Computed values

## the reaction SiHN(C(CH3)(NCH(CH3)2))(CH(CH3)2)* → SiN(C(CH3)(NCH(CH3)2))(CH(CH3)2)* + H* on Ni/Si-terminated NiSi(010) (axes b < a < c)
harmonic transition-state theory on r2SCAN+rVV10//rev-vdW-DF2 results
remark: the same calculation in rev-vdW-DF2 missed its lab check on barriers; the surface itself rearranges
log10 of the backward rate constant in s⁻¹ (300 °C, per site at unit coverages): 2.8

## HI* → H* + I* on CO-precovered Rh(111) (9.9 CO/nm²), A = 1.01 nm²
harmonic transition-state theory on rev-vdW-DF2 results
remark: this method missed its lab check on clean surfaces' barriers
log10 of the backward rate constant in s⁻¹ (300 °C, per site at unit coverages): -0.1

## reaction HCOOH* → HCO* + OH* on Ru(0001) precovered with 1.3 chd per nm², 1.59 nm² cell, chd: 1,3-cyclohexadiene
harmonic transition-state theory on rev-vdW-DF2 results
remark: this method missed its lab check on clean surfaces' barriers; an adsorbed state may be short-lived; the search may have missed a lower arrangement of the layer
log10 of the backward rate constant in s⁻¹ (300 °C, per site at unit coverages): 5.5

## the reaction SiH2Cl2* → SiHCl2* + H* on Si-terminated IrSi(011) (axes b < a < c) precovered with 8.9 Cl per nm², 1.57 nm² cell
harmonic transition-state theory on r2SCAN+rVV10//rev-vdW-DF2 results
remark: the same calculation in rev-vdW-DF2 missed its lab check on clean surfaces' barriers; the layer rearranges into a higher form than its reference, and a lower one may exist; an adsorbed state may be short-lived
log10 of the backward rate constant in s⁻¹ (300 °C, per site at unit coverages): -2.2

## Ti(CH3)–Cl bond-breaking step Ti(CH3)Cl* → Ti(CH3)* + Cl* on Al-terminated Al3Ti(110) with 5.7 Al(CH3) nm⁻² preadsorbed, A = 1.4 nm²
harmonic transition-state theory on rev-vdW-DF2 results
remark: this method missed its lab check on clean surfaces' barriers; an adsorbed state may be short-lived; the layer has a lower arrangement that the search missed; the barrier may be too high, as the path starts above the reactants' lowest state; the layer rearranges into a higher form than its reference, and a lower one may exist; the search may have missed a lower arrangement of the layer
log10 of the backward rate constant in s⁻¹ (300 °C, per site at unit coverages): 6.1

## the reaction SiHCl3* → SiHCl2* + Cl* on Si-terminated Mo3Si(110) precovered with 8.9 Cl per nm², 1.35 nm² cell
harmonic transition-state theory on optB88-vdW//rev-vdW-DF2 results
remark: the same calculation in rev-vdW-DF2 missed its lab check on clean surfaces' barriers; the layer rearranges into a higher form than its reference, and a lower one may exist; the saddle has no imaginary mode on a rigid slab; the surface itself rearranges; DFT didn't follow the whole path; the saddle is mainly another motion than the bond's breaking
log10 of the backward rate constant in s⁻¹ (300 °C, per site at unit coverages): 2.7

## HI* → H* + I* on CO-precovered Ir(111) (7.8 CO/nm²), A = 1.03 nm²
harmonic transition-state theory on rev-vdW-DF2 results
remark: this method missed its lab check on clean surfaces' barriers; the layer rearranges into a higher form than its reference, and a lower one may exist; the saddle is mainly another motion than the bond's breaking
log10 of the backward rate constant in s⁻¹ (300 °C, per site at unit coverages): -0.9

## the reaction SiH2Cl2* → SiH2Cl* + Cl* on Si-terminated CoSi2(111) precovered with 5.4 Co per nm², 1.12 nm² cell
harmonic transition-state theory on r2SCAN+rVV10//rev-vdW-DF2 results
remark: the same calculation in rev-vdW-DF2 missed its lab check on clean surfaces' barriers; may include the slab's own magnetism; the barrier may be far too high, as the path may not begin at the reactant's lowest pose; the program warned about an electronic state
log10 of the backward rate constant in s⁻¹ (300 °C, per site at unit coverages): -7.9